Computed values

According to scalar-relativistic PBE0, an isolated neutral Mg–Sn atom pair (unrestricted formalism, lowest electronic state obtained) (remark: unlike r2SCAN's) has a N↑ − N↓ at 0.9 Å separation of 0.00. At the PBEsol on r²SCAN+rVV10 geometries level, perovskite-type SrTiO3 in which zinc replaces 1 of the strontium atoms in 4 formula units (stress-free, space group Pm, pseudocubic axes a ≤ b ≤ c) (remark: not checked against measurements) shows a mean Zn Born charge Z* parallel to a of 2.48 e, a mean zinc dynamical effective charge along the b axis of 2.44 e, a mean Zn Born charge Z* parallel to the c axis of 2.33 e, a mean Sr Born charge Z* parallel to a of 2.42 e, a mean strontium dynamical effective charge along the b axis of 2.49 e and a mean Sr Born charge Z* parallel to the c axis of 2.68 e. According to rev-vdW-DF2, the reaction CH3O* → CH3* + O* on Si-terminated ZrSi2(021) (axes c < a < b) (remark: not checked against measurements) has a ΔE_rxn (species adsorbed separately) of -1.37 eV. According to r2SCAN, a Fe dopant on a Ru site in ruthenium aluminide (Pm-3m) has a defect relaxation volume (216-site supercell) of 0.4 Å^3, a separation between the defect atom and its nearest Al neighbour of 2.67 Å, a Q_Bader(Fe), defect atom of -0.13 e and a Fe defect site moment along the supercell's total magnetic moment of 2.79 Bohr magnetons. According to RPBE, Si substituting for Sc at the coincidence interface of Al3Sc(111) with Ti-terminated TiN(111) (one solute atom per 0.87 nm², matched at 1:4 surface cells, rotated by 0°, TiN strained by -3.4% and -3.4%) (remark: the same calculation in r2SCAN missed its lab check; an idealized interface, with no sites tried inside the TiN; the conductor would break within itself first) has a Rice-Wang change in work of separation per solute atom, solute on the Al3Sc fracture surface (negative if embrittling) of 0.89 eV. According to HSE06 on r²SCAN geometries, a Zn atom (neighbours O at 1.98, 2.02, 2.08 and 2.24 Å; nearest metal Zn at 2.96 Å; 1.9 Å from the defect) at an O vacancy (charge +1; the missing O was bonded to 3 Zn; nearest metals Zn at 1.9 Å, Zn at 1.9 Å, Zn at 2.5 Å, Zn at 3.0 Å and Zn at 3.0 Å) in In-Ga-Zn oxide (amorphous, 1:1:4 metal atomic ratio) (remark: a learned potential made the glass; it may ionize in a larger cell; this form is never the stable one in HSE06) has a site-projected s spin magnetisation (PAW sphere) of 0.040 electrons, a p contribution to the atom's net spin in its projector augmented-wave (PAW) sphere of 0.031 electrons and a n_d↑ − n_d↓ in the atom's PAW sphere of 0.006 electrons. At the optB88-vdW//rev-vdW-DF2 level, the surface step MoHCl3* + H* → MoCl3* + H2* on the (110) face of molybdenum (remark: this method puts whole depositions too far uphill) shows a ΔE_rxn (species adsorbed separately) of 1.50 eV. At the rev-vdW-DF2 level, an adlayer of TiCp on Si-terminated C54-TiSi2(111) (surface cell area 1.82 nm²) (remark: not checked against measurements; a forced packing, past saturation) shows an integral formation energy per adsorbate at 4.4 nm⁻², Ti(s)/CH4(g)/H2(g) references of 4.07 eV. According to optB88-vdW//rev-vdW-DF2, CH3N(CH3)CH2CHN(CH3)CH3 on Si-terminated CoSi2(111) (remark: the same calculation in rev-vdW-DF2 missed its lab check) has a formation energy relative to CH4(g), NH3(g) and H2(g) of 4.48 eV. According to r2SCAN, an O atom (bonded to 2 In and 1 Zn; 3.03 Å from the defect) at interstitial H (charge -1; as H on metal; nearest metals In at 1.8 Å, Zn at 2.3 Å, Zn at 2.6 Å, Zn at 2.7 Å and In at 3.2 Å) in amorphous In-Zn oxide (In:Zn = 1:1) (remark: not checked against measurements; a learned potential made the glass; usually not the lowest form at this charge; without the cell's charged background, about 0.2 eV higher per unit of positive charge; with the core hole its sign may differ) has an O 1s BE shift (initial state only) vs. mean O BE of the defect-free film of -0.29 eV and an O 1s binding energy shift in the initial-state approximation, relative to the same atom without the defect of 0.06 eV. At the r2SCAN level, an O atom (bonded to 2 In and 2 Zn; 3.62 Å from the defect) at interstitial H (charge -1; as H on metal; nearest metals Ga at 1.6 Å, Zn at 2.0 Å, Ga at 2.7 Å, Ga at 2.8 Å and Zn at 3.0 Å) in InGaZnO4 (amorphous, quench rate = 3 K/ps) (remark: not checked against measurements; a learned potential made the glass; usually not the lowest form at this charge; without the cell's charged background, about 0.2 eV higher per unit of positive charge; with the core hole its sign may differ) shows an O 1s BE shift (initial state only) vs. mean O BE of the defect-free film of 0.38 eV and an O 1s binding energy shift in the initial-state approximation, relative to the same atom without the defect of 0.03 eV. At the rev-vdW-DF2//r²SCAN+rVV10 level, tricarbonyl(1,3-cyclohexadiene)ruthenium adsorbed on bare copper(111) (0.88 nm² supercell) (remark: this method missed its lab check on desorption; a lower, reacted state exists) shows an energy of molecular adsorption, with negative values meaning bound of -0.60 eV. According to LDA, Mg and Sn co-doped wurtzite AlN (25% and 25% of cation sites, respectively) (stress-free, Al24Mg12Sn12N48 SQS supercell, one configuration, monodomain) (remark: not checked against measurements) has an elastic stiffness constant C11 of 289 GPa, an elastic stiffness constant C12 of 119 GPa, an elastic stiffness constant C13 of 99 GPa, an elastic stiffness constant C33 of 273 GPa and an elastic stiffness constant C44 of 81 GPa. At the r²SCAN+rVV10 level, charge-compensated Al/Ce co-doped polar orthorhombic HfO2 (Pca2_1) with Al on 12.5% and Ce on 6.25% of cation sites and vacancies on 3.12% of O sites (fully relaxed, single Hf26Al4Ce2O62 SQS) shows an effective coordination number of Al of 5.2, a mean bond length around Al of 1.915 Å, an effective coordination number of Hf of 6.4, a mean bond length around Hf of 2.118 Å, an effective coordination number of Ce of 6.6 and a mean bond length around Ce of 2.271 Å. According to r²SCAN+rVV10, the reaction SiH4(g) + Cl* → H* + SiH3Cl(g) (exchange with a surface group; the two bonds swap partners) at a surface Si atom on chlorine-passivated silicon (111) surface (1.15 nm² surface cell) has a d(H–Si) at the TS (bond formed) of 1.75 Å, a d(Si–Cl) at the TS (bond formed) of 2.35 Å, a TS bond length of the H–Si bond that is cleaved of 1.78 Å, a TS bond length of the Si–Cl bond that is cleaved of 2.25 Å and a lower bound on the imaginary vibrational wavenumber of the transition state of 415 cm-1. At the (RPA+rSE)@PBEsol//r²SCAN+rVV10 level, the reaction O(surface) + H2S(g) → S(surface) + H2O(g) on initially bare monoclinic HfO2(-111), after replacing 5.3 O per nm² by S (1.31 nm² cell) (remark: not checked against measurements; rSE may overbind here) shows a cumulative average reaction energy up to this coverage, starting from zero of 0.33 eV. At the ωB97M-V//ωB97X-D3(BJ) level, the gas-phase dissociative ionization e⁻ + CH2=NH → CH2⁺ + NH + 2 e⁻ (parent molecule: methanimine) shows a minimum energy thermochemically required for the reaction at 0 K of 17.02 eV. At the HSE06 level, wurtzite AlN with Gd on 16.7% of the cation sites (stress-free, one quasi-random Al40Gd8N48 cell) (remark: the same calculation in r2SCAN+rVV10 missed its lab check) shows a high-frequency dielectric constant perpendicular to the c axis of 4.68 and an ε∞ (E ∥ c) of 4.80. According to ωB97X-D3(BJ), gaseous BMe2(NH3) (name: amminedimethylboron) has a ZPE of 3.158 eV. According to r²SCAN with HSE06 band edges, a Pd interstitial in α-aluminum oxide (R-3c) (remark: a lower state may be missing; such peaks were too low in GaN) has an emission peak energy for radiative hole capture in charge state 0 of 2.53 eV. At the r²SCAN+rVV10 level, Sc-doped tetragonal (P42/nmc) Hf0.5Zr0.5O2 with Sc on 6.25% of cation sites and compensating vacancies on 1.56% of O sites (ε_xx = ε_yy = +2% referred to the polar phase's (111) plane, this phase's own lowest-energy orientation, one SQS realization, Hf15Zr15Sc2O63) (remark: this method missed its lab check; the tetragonal cell is distorted, and is tetragonal only on average) shows a mean strain-clamped static permittivity, electronic plus ionic of 33.8, a static ε_zz at fixed strain, z along the film normal and the fourfold axis at about 55° to z of 25.7, a lowest principal static κ at fixed strain of 19.7, an intermediate principal low-frequency dielectric constant at constant strain, ionic plus electronic of 31.9 and an ε_max^S (static, largest principal value) of 49.9. At the PBEsol (partly with r²SCAN force constants) + T-matrix and Boltzmann transport level, a vacancy on Sb's site in aluminum antimonide (F-43m) (defect charge +3, concentration 1e20 cm⁻³, carrier-phonon scattering not included) (remark: the same calculation in r2SCAN missed its lab check on dopants that give free carriers; the defect's scattering is probably a little low; a lower structure may have been missed; this charge state may not be the stable one) shows an average phonon-defect scattering rate at 0.5 THz of 1.0 ns⁻¹, an average phonon-defect scattering rate at 1 THz of 21 ns⁻¹, an average phonon-defect scattering rate at 1.5 THz of 160 ns⁻¹, an average phonon-defect scattering rate at 2 THz of 120 ns⁻¹ and an average phonon-defect scattering rate at 3 THz of 100 ns⁻¹. According to PBEsol ΔSCF on HSE06 geometries, a Si atom (bonded to 1 H at 1.47 Å and 3 O at 1.61 to 1.64 Å; bonded to the added H; 3.4 Å into the amorphous SiO2 from the interface) at an O vacancy with added H (charge +1; 2.8 Å into the amorphous SiO2 from the interface) in a stack of model 2 of the amorphous SiO2/amorphous InGaZnO4 heterostructure (remark: atoms' shifts narrowly missed their lab check; one small model of the interface; atoms move off their sites; the frozen core made Si's shifts 12% too large in test molecules) has a ΔBE (Si 2p, same atom, with defect minus without) of 0.87 eV, a Si 2p chemical shift due to initial-state effects, relative to the same atom in the defect-free system of 0.90 eV and a contribution of final-state screening to the silicon 2p XPS shift compared with the same atom without the defect of -0.03 eV. According to r²SCAN + harmonic transition-state theory, a regular Si-Si bond near the interface of SiO2 on relaxed Si0.25Ge0.75(001) (0.7 Å into the Si0.25Ge0.75 from interface 2, total charge +1, reaction: Si-H-Si → Si-Si + H on a nearby anion) (remark: one path at one site in one model; only H's modes are counted; no tunnelling; not checked against measurements) has a deuterium kinetic isotope effect (k_H/k_D) on the forward rate constant at 125 °C of 2.1 and a deuterium kinetic isotope effect (k_H/k_D) on the forward rate constant at 400 °C of 1.7. At the transition-state theory on r²SCAN+rVV10 level, a single W adatom on Au_1ML/W(110) (pseudomorphic) (remark: not checked against measurements; a lower site may have been missed; the adatom is metastable, as it's lower once it enters or rearranges the surface; functionals disagree on its spin; the added element's arrangement is assumed) shows a Γ_hop per path in the easiest direction at 25 °C of 2800 s⁻¹, a Γ_hop per path in the easiest direction at 100 °C of 170000 s⁻¹, a Γ_hop per path in the easiest direction at 250 °C of 1.9e+07 s⁻¹ and a Γ_hop per path in the easiest direction at 400 °C of 2.6e+08 s⁻¹. At the r2SCAN level, a peroxy linkage formed by self-trapped holes (charge state +2) in an amorphous oxide of In and Ga in the atomic ratio 1:2 (in the few-Å vicinity of a VBM O atom, initially threefold coordinated by Ga (1.85, 1.89, 1.92 Å)) (remark: a learned potential made the glass; not checked against measurements, and a related check on crystals missed; one site in one model) shows a (2+/0) thermodynamic transition level below the conduction band edge of 1.58 eV and a (2+/0) thermodynamic transition level above the valence band edge of 0.29 eV. At the LDA level, the polar Pca2₁ phase of HfO2 with 6.25 cat.% Ce ((001) film biaxially strained by -1%, one Hf30Ce2O64 SQS, P reversal in 32 f.u., lowest path found, path unconstrained) (remark: not checked against measurements) shows a ferroelectric switching barrier of 39.5 meV per formula unit. At the HSE06 level, In-site Sn complexed with added H near the boundary between amorphous Al2O3 and the (001) face of bixbyite In2O3 (6.6 Å away from interface 1, within the bixbyite In2O3) (remark: one site in one model; not checked against measurements) shows a defect passivation energy for atom exchange with H2 molecules at a mid-gap Fermi level in bixbyite-type In2O3 (negative when exothermic) of -1.12 eV. According to r²SCAN+rVV10, the SiH3/cubic TaN(100) adsorption system (bare surface, distorted) (coverage 0.65 per nm², reacted: split into SiH (on N and Ta) and 2 × H (on Ta), 2 Si-H bonds opened) (remark: this method missed its lab check; the thin slab distorts; the surface is metastable, as it has a lower form; other products may be lower) has a reactive adsorption energy relative to the gas-phase molecule (negative = exothermic) of -3.53 eV. At the LAK + defect scattering theory level, a H interstitial in rhodium aluminide (Pm-3m) (remark: not checked against measurements) shows a residual resistivity per atomic percent in the dilute limit of 5.99 μΩ cm per at.%. According to ωB97M-V//ωB97X-D3(BJ), the dissociation of GeHF2⁻ into GeHF and F⁻ in the gas phase (remark: not checked against measurements) has a ΔE_diss(0 K) of 3.09 eV. At the ωB97M-V/SMD//B3LYP-D4 level, the aqueous Sc(OH)2(H2O)-OSc(OH)2(H2O) + F⁻ reaction (Sc–O cleavage, Sc2O3 cluster model) (3 additional explicit H₂O, etchant at 1 mol L⁻¹, path starting with binding of the new group at the metal center) (remark: this method missed its lab check; the change with temperature is unreliable; the metal has fewer neighbors than in many solids, so may react far more easily than its film; the metal may hold too few waters; ωB97M-V's barriers on metals are below measured ones; forms with a further bridge, which can be much lower, were left out) shows a Δ‡G at 80 °C (greatest increase from the reactants or any preceding local minimum) of 49.1 kJ/mol and a log10 of the Eyring rate constant per bond (s⁻¹) at 80 °C and 1 M etchant of 5.6.